Simulation summary

compound  space group  case  theory  remark  result
α-Al2O3  R-3c  Y on Al's site, charge 0  DFT (r2SCAN)  such values missed their lab check, which had only other elements  initial-state Al 2p binding-energy shift from the perfect crystal (one atom 2.9 Å from the defect's centre, the lower in value of 2 sorts there) -0.10 eV; initial-state Al 2p binding-energy shift from the perfect crystal (mean over 3 atoms 2.9 Å from the defect's centre, the higher in value of 2 sorts there) 0.00 eV
aluminum nitride AlN  -  phosphorus-for-aluminum substitution (P_Al), defect charge of 0  DFT (r2SCAN)  such values missed their lab check, which had only other elements  initial-state Al 2p binding-energy shift from the perfect crystal (mean over 3 atoms 3.1 Å from the defect's centre, the lower in value of 2 sorts there) 0.14 eV; initial-state Al 2p binding-energy shift from the perfect crystal (mean over 6 atoms 3.1 Å from the defect's centre, the higher in value of 2 sorts there) 0.42 eV; initial-state Al 2p binding-energy shift from the perfect crystal (one atom 3.2 Å from the defect's centre) -0.40 eV; initial-state Al 2p binding-energy shift from the perfect crystal (one atom 4.8 Å from the defect's centre) -0.32 eV